Calculated properties

SiO2(101) (α-cristobalite, 4.9 single silanols/nm²), band of the bend of OH bonded to Si (mixed with the Si-O stretch of OH bonded to Si; 3 modes per cell) at the reacting site after the step O-H* + HfBr4 → O-HfBr3* + HBr, supercell cross-section 1.6 nm²; DFT-PBEsol (remark: not checked against measurements; the product may have lower forms; less sure, as it couples to atoms that were held); IR intensity per cell with the field normal to the surface 95 km/mol
H-covered Si(110), band of the Ge-H stretch of GeH bonded to three Si (one mode per cell) at the reacting site before the step H* + H* → H2(g) (at two bonded surface atoms (Si-H and Ge-H)), 1.3 nm² cell; rev-vdW-DF2 (remark: not checked against measurements); IR intensity per cell with the field normal to the surface 15 km/mol
β-Si3N4(0001) with 6.0 NH2 and 6.0 NH per nm², band of the rock of NH2 bonded to Si (the highest in wavenumber of 3 such; one mode per cell) at the reacting site after the step N-H* + Hf(NEtMe)4 → N-Hf(NEtMe)3* + HNEtMe, 1.5 nm² cell; r2SCAN+rVV10 (remark: not checked against measurements; the product may have lower forms); IR intensity per cell with the field normal to the surface 5.9 km/mol
Ge(100)-(2×1), with one H on each dimer atom, band of the symmetric Hf-Cl stretch of Cl bonded to Hf (one mode per cell) at the reacting site after the step Ge-H* + HfCl4 → Ge-HfCl3* + HCl, 1.3 nm² cell; rev-vdW-DF2 (remark: not checked against measurements; the product may have lower forms); IR intensity per cell with the field normal to the surface 13 km/mol